Computed values

| formula | symmetry | case | functional | largest atomic shift in the host crystal [angstrom] |
|---|---|---|---|---|
| stishovite (silica) | P42/mnm | neutral O_i center, 24-atom supercell | PBEsol | 0.583 |